Sr2BiTaO6 [Fm-3m] by DFT-PBEsol -> ΔE_f -2.5 eV/atom